Computed values

crystal  symmetry  case  method  remark  result
the gas-phase dissociative electron attachment e⁻ + Te(tBu)F → Te(tBu) + F⁻  -  -  CCSD(T)//ωB97X-D3(BJ)  not checked against measurements  minimum energy thermochemically required for the reaction at 0 K 0.30 eV
clean ruthenium (0001) surface  -  reaction RuO4 → RuO3* + O* at a full inhibitor layer of CF3COOH (bound by CF3COOH → C2O2F3* + ½ H2; 6.3 per nm²), less one molecule per cell,, 1.57 nm² slab cell, gas phase at 10 Pa  transition-state theory on optB88-vdW//r²SCAN+rVV10  not checked against measurements; from a constrained structure, not a true saddle; the inhibitors move aside, over an unknown barrier; the rate leaves out the wait in a deeper state, so may be far too fast; the top may be a constrained point on the way into the layer; with estimated vibrations  Arrhenius activation energy at 250 °C, relative to the adsorbed state 0.96 eV; log k (base 10, k in s⁻¹) for the surface reaction from the adsorbed state at 250 °C 2.8; log10(k_−1/s⁻¹) for the reverse step at 250 °C -33.2; log10 γ (γ = reaction probability per collision) at 250 °C -10.7
the gas-phase dissociative ionization e⁻ + NbF5(CO) → NbF5 + CO⁺ + 2 e⁻  -  -  B2GP-PLYP-D3(BJ)//ωB97X-D3(BJ)  not checked against measurements  minimum energy thermochemically required for the reaction at 0 K 14.39 eV
gas-phase reaction SnEt4 → SnHEt3 + C2H4  -  -  transition-state theory on ωB97M-V//PBE0-D3(BJ)  not checked against measurements  decadic logarithm of k∞ in s⁻¹ at a temperature of 200 °C -21.6; decadic logarithm of k∞ in s⁻¹ at a temperature of 300 °C -15.4; decadic logarithm of k∞ in s⁻¹ at a temperature of 400 °C -11.0
hydroxylated bixbyite In2O3(111) surface with 3.4 bridging OH groups per nm²  -  surface In atom (bonded to 5 O, and to N of the adsorbate; 1.2 Å below the adsorbate-free surface's top heavy atom) beside the adsorbed product of the step OH* + aniline → NHPh* + H2O, coverage = 0.56/nm2  HSE06 ΔSCF on r²SCAN+rVV10 geometries  the product may have lower forms  In 3d5/2 binding energy shift relative to the substrate peak 0.12 eV
aqueous oxidation of the Si-H bond of Si(SiH3)(CH3)(OH)-H (a cluster model of silicon with carbon) by H2O2  -  microsolvated by 3 additional H2O, c(etchant) = 1 mol/L, oxidation in multiple steps  LC-ωPBE-D3(BJ)/SMD//B3LYP-D4  this method missed its lab check; in ωB97M-V/SMD it lies below a neighboring minimum, so is no barrier from that side  ΔG(separated reactants → TS1) for Si-O formation with 2 H transfers at 25 °C 91.9 kJ/mol
reduced-density amorphous InGaZnO4 (ρ = 5.53 g cm⁻³)  -  O atom (bonded to 2 In, 1 Ga and 1 Zn; 2.36 Å from the defect) at an O vacancy (charge 0; the missing O was bonded to 2 In and 1 Ga; nearest metals In at 1.9 Å, In at 2.0 Å, Ga at 2.9 Å, Zn at 3.9 Å and Zn at 4.0 Å)  LAK on r²SCAN geometries  such values missed their lab check; a learned potential made the glass; the sign means little, as η is near 1  ¹⁷O quadrupole coupling constant (C_Q) -2.54 MHz
a shorted capacitor of tetragonal (P4mm) KNbO3 (001) between Pd(001) electrodes  -  17 cation planes thick, ending in KO, fcc Pd strained to fit the film, abrupt single-domain model  LDA on r²SCAN+rVV10 geometries  the same calculation in r2SCAN+rVV10 missed its lab check; a band edge may be pinned at the Fermi level; includes any change in the interface's bonding  change in electron Schottky barrier height on polarization reversal (P away from minus toward the electrode) 0.68 eV
the gas-phase reaction AlH3(NMe3) → AlH(NMe3) + H2  -  -  ωB97M-V//PBE0-D3(BJ)  not checked against measurements  one-step activation enthalpy at 298 K 274.1 kJ/mol; Gibbs free energy of activation at 298 K and 1 bar (one step) 270 kJ/mol; Gibbs free energy of activation at 500 K and 1 bar (one step) 268 kJ/mol; Gibbs free energy of activation at 700 K and 1 bar (one step) 265 kJ/mol
interfacial C at coincident Mo(110)/w-AlN(000-1) (N-terminated)  -  area per solute 0.84 nm², supercell with 6:5 surface cells, rotation angle 19.5°, in-plane strains in AlN of 1.4% and -0.6%  r2SCAN  not checked against measurements; an idealized interface, with no sites tried inside the AlN  minimum segregation energy over all sites, relative to an interstitial site in bulk Mo (negative if bound) -1.33 eV
surface reaction Si3H8* + F* → SiH3SiH2SiH2* + HF* on the Si-terminated (112) surface of tetragonal MoSi2  -  -  RPBE//rev-vdW-DF2  not checked against measurements  reaction energy E_rxn, non-interacting separate adsorbates 0.78 eV
surface reaction TiBr4(ads) + AlCl3(ads) → AlBrCl3(ads) + TiBr3(ads) on Al-terminated Al3Ti(110)  -  -  rev-vdW-DF2  this method missed its lab check; the program warned about an electronic state; close to its periodic image, so may depend on the cell's size  ETS − EIS, with the reactants adsorbed separately as the initial state 0.98 eV
AlN(0001) with three NH2 and one NH3 per four surface Al atoms  -  reaction N-H* + HfI4 → N-HfI3* + HI, 1.00 nm² slab cell, gas phase at 10 Pa  transition-state theory on HSE06-D3(BJ)//r²SCAN+rVV10  not checked against measurements; the adsorbed by-product has given its proton to another atom; the polar slab has an unscreened field  log10 of the first-order rate constant for desorption of the gaseous product in s⁻¹ at 250 °C 11.9
Pb2Rh  I4/mcm  relaxed using the r2SCAN functional  LAK  -  ballistic conductance per unit area across the (001) plane 0.419 ×10¹⁵ S/m²; ballistic conductance per unit area across the (100) plane 0.515 ×10¹⁵ S/m²; ballistic conductance per unit area across the (110) plane 0.505 ×10¹⁵ S/m²; ballistic conductance per unit area across the (101) plane 0.462 ×10¹⁵ S/m²; ballistic conductance per unit area across the (111) plane 0.465 ×10¹⁵ S/m²
NiSi  Pnma  Ti on Si's site  PBEsol  not checked against measurements  E_f − E_f,min for Ti sites, Ni-rich limit bounded by zero native defect formation energy 0.00 eV; E_f − E_f,min for Ti sites, Si-rich limit bounded by zero native defect formation energy 2.13 eV; formation energy above that of the most favorable Ti site, for chemical potentials at the middle of their allowed range 0.07 eV
gas-phase cleavage of the parent ion TaCl4(OAc)⁺ into the fragment ion TaCl3(OAc)⁺ and atomic Cl  -  -  ωB97M-V//ωB97X-D3(BJ)  not checked against measurements  ΔE of dissociation at 0 K 0.60 eV
H interstitial in amorphous In-Ga-O (In:Ga = 3:1)  -  sample mean  DD-PBE0  a learned potential made the glass; the activation energy is too high, to judge by measurements  activation energy for long-range migration out of the deepest trap site, charge +1 1.31 eV
free-standing ZrO2 slab (parent phase: tetragonal P42/nmc, orientation: (001), cation layers: 5)  -  pristine surface, indexed using lattice parameters 3.6, 3.6 and 5.2 Å  r²SCAN+rVV10  not checked against measurements; the k-mesh can miss a band edge  ionisation energy (mean of both faces) 7.60 eV; average electron affinity (EA) of the top and bottom surfaces 3.68 eV; calculated electronic band gap (counting any surface states) 3.92 eV
2×1-reconstructed Si(100) with both atoms of each dimer terminated by one H apiece  -  reaction SnCl4 → SnCl3* + Cl*, 1.18 nm² slab cell, gas phase at 10 Pa  transition-state theory on HSE06-D3(BJ)//r²SCAN+rVV10  r2SCAN+rVV10 missed its lab check on sticking probabilities; with estimated vibrations  common logarithm of the net per-site reaction rate in s⁻¹ at 150 °C, competition from other reactions ignored -15.4; common logarithm of the net per-site reaction rate in s⁻¹ at 250 °C, competition from other reactions ignored -12.4; common logarithm of the net per-site reaction rate in s⁻¹ at 350 °C, competition from other reactions ignored -10.4; common logarithm of the net per-site reaction rate in s⁻¹ at 450 °C, competition from other reactions ignored -8.8
bare rutile TiO2(110)  -  ordered monolayer of the thiol C4H10S (R-SH → RS* + H*, R = butyl, H* on a surface anion)  r²SCAN+rVV10 on rev-vdW-DF2 geometries  this kind of calculation missed its lab check; sensitive to the slab's thickness; at one density or more, not every molecule is bonded to the surface; at one density or more, protons moved, so the layer isn't quite the equation's product  surface density that minimises the energy per adsorbed molecule (2.61, 3.49 and 5.23 compared) 3.49 molecules/nm²
the gas-phase dissociative ionization e⁻ + Sb(vinyl) → Sb + C2H3⁺ + 2 e⁻  -  -  CCSD(T)//ωB97X-D3(BJ)  not checked against measurements  minimum energy thermochemically required for the reaction at 0 K 11.00 eV
CH3 adsorbed on the (111) facet of NiSi2 with Si as the terminating layer  -  -  optB88-vdW//rev-vdW-DF2  the same calculation in rev-vdW-DF2 missed its lab check on binding energies  harmonic free energy of adsorption at 10 Pa and 200 °C -1.43 eV; harmonic free energy of adsorption at 10 Pa and 300 °C -1.19 eV; harmonic free energy of adsorption at 10 Pa and 400 °C -0.96 eV
gas-phase dissociative ionization e⁻ + EtCOMe → CH3CH2CO⁺ + CH3 + 2 e⁻  -  parent molecule: 2-butanone  ωB97M-V//ωB97X-D3(BJ)  -  minimum energy thermochemically required for the reaction at 0 K 10.31 eV
S at the Mo(110)/TiN(111) coincidence interface with N-terminated TiN  -  area per solute 0.98 nm², supercell with 14:13 surface cells, rotation angle 0.8°, in-plane strains in TiN of 0.2% and -2.7%  RPBE  the same calculation in r2SCAN missed its lab check; an idealized interface, with no sites tried inside the TiN; the fracture surfaces are metastable  Rice-Wang change in work of separation per solute atom, solute on the Mo fracture surface (negative if embrittling) -3.83 eV